DFT results

| compound | space group | case | functional | remark | result |
|---|---|---|---|---|---|
| Hg2ZnCo3Zr3 | No. 38 | - | HSE06 hybrid DFT | doubtful: the reference from which the result counts may be unsound | enthalpy of mixing ΔH_mix from the P-62m end members ZrCoZn and ZrCoHg -148.0 meV/atom |
| Zn2Co2Cr | No. 139 | neutral Cr antisite on the Zn site (Cr_Zn), periodic cell with 25 atoms | r2SCAN+rVV10 | doubtful: the cells may be in different spin or electronic states, so their differences needn't come from the stated change | D(E) averaged from about 0.4 eV below to about 0.4 eV above E_F 0.672 states/eV per atom; total spin moment m_s of the cell 6.097 μB |
| Co5Ti | No. 65 | - | optB88-vdW | doubtful: it includes the strain energy of another functional's geometry | heat of formation -0.19 eV per atom |
| TiNbGaC | P-6m2 | neutral C interstitial, 32-atom cell, from the pure elements | SG4 | doubtful: it includes the strain energy of another functional's geometry | formation enthalpy 2.35 eV |
| PtSSe | - | Te substituting for Se (site 3 of 4) in a sheet, 1 in 12 | PET-OMat-S (machine-learned potential) | - | substitution energy E_sub 0.13 eV |
| Pt3Cu16Au2Zn3 | P1 | close pair | r2SCAN meta-GGA | - | closest separation of the Au atom pair 2.776 Å |
| In4Se3S | - | neutral Se vacancy (V_Se) (site 3 of 6) in a sheet, 32-atom supercell, elemental reference states | PBEsol+D3 | doubtful: it includes the strain energy of another functional's geometry | formation enthalpy 2.22 eV |
| PdPtFe2Si2 | No. 99 | substitutional Zn on the Fe site (Zn_Fe), 1 out of 8 | r2SCAN meta-GGA | - | lattice constant c 6.288 Å; average of the 8 shortest interatomic distances from the doping site 2.521 Å; ΔV_atom/V_atom 0.891 % |